DFT results

We ran hybrid DFT (HSE06) on CsPS4Sn (#62) and found that its calculated smallest valence-to-conduction band separation at the same k-point is 2.61 eV, its calculated band gap in the presence of spin-orbit coupling is 2.55 eV and its calculated minimum vertical band gap in the presence of SOC is 2.59 eV.
We ran DFT (r2SCAN) on CoLiS2 (#164) and found that its m*_DOS (electrons) is 3.6 m₀, its effective density of states at the conduction band edge at 300 K is 1.7e+20 cm^-3, its spacing of the two lowest CBs is 0.02 eV, its hole effective mass is 1.5 m₀, its m_dh* is 7.4 m₀ and its effective DOS N_v (T = 300 K) is 5e+20 cm^-3.
When Cl8MgRb6 (#225) is calculated with hybrid DFT (HSE06), the calculated energy band gap is 5.89 eV.
When Al4Pd3Pt (#146) is calculated with DFT (r2SCAN), the incompressibility is 176 GPa.
We ran DFT (r2SCAN) on Cl6IrLiNa2 (#146) and found that its m_h (∥ ab) is 5.3 m₀ and its hole mass parallel to the c-axis is 7.1 m₀.
We ran DFT (r2SCAN) on Rh5Sc6Zn (#71) and found that its colour parameter L* is 71, its a* value is 8, its CIELAB b* is 15 and its C*_ab is 17.
We ran DFT (r2SCAN) on AgBaGe3Sr (#69) and found that its density of electronic states at ε_F is 0.19 per eV per atom.
When HfPd (#221) is calculated with DFT (r2SCAN), the unscreened intraband plasma energy is 6.54 eV, the lowest plasmon energy ħω_pl is 11.88 eV, the negative of the ratio of the real to the imaginary part of the permittivity at 633 nm is 1.0, the solar absorptance α_s (opaque) is 33 %, the daylight transmission at 10 nm thickness is 48 % and the average imaginary part of the interband relative permittivity (800–2500 nm) is 28.
We ran hybrid DFT (HSE06) on Cl6PuRbV (#163) and found that its calculated energy band gap is 2.82 eV.
When C12H13NO5 (#2) is calculated with r²SCAN+rVV10, the m_e* (13° from [100]) is 2.1 m₀ and the electron m* at 16° relative to [01−1] is 9.0 m₀.
When TaRuCu2 (I4/mmm) is calculated with DFT (r2SCAN), the enthalpy of formation is -0.11 eV atom⁻¹.
We ran DFT (r2SCAN) on Au5Ca2Sn (#107) and found that its C_abs/V of a small sphere in water (400–700 nm) is 24 μm²/μm³ and its C_abs/V of a small sphere in water (700–1350 nm) is 4.0 μm²/μm³.
We ran DFT (r2SCAN) on NiSbZr (#187) and found that its ε_2^inter(0.5 eV) is 9.6, its ε_2^inter(0.75 eV) is 18, its ε_2^inter(1 eV) is 17, its ε_2^inter(1.25 eV) is 22, its ε_2^inter(1.5 eV) is 19 and its ε_2^inter(2 eV) is 17.
We ran r²SCAN+rVV10 on Ca3Y3MgSe8 (R-3m) and found that its volume is 25.7 Å³/atom.
When KLuPo2 (#166) is calculated with r²SCAN+rVV10, the m_h (∥ ab) is 0.30 m₀ and the hole mass parallel to the c-axis is 2.0 m₀.
We ran DFT (r2SCAN) on B10CoSr2 (#55) and found that its absolute value of the nuclear quadrupole coupling constant of cobalt is 110 MHz and its highest Co NQR frequency is 23.5 MHz.